Simulation summary

product complex of the gas-phase abstraction Ru(C6H6)(chd) + F → Ru(cyclo[CH2CHCHCHCHCH])(C6H6) + HF, doublet; chd: 1,3-cyclohexadiene by PW6B95-D3(BJ)//ωB97X-D3(BJ) (remark: not checked against measurements) → enthalpy change from the free reactants at 298 K -241.3 kJ/mol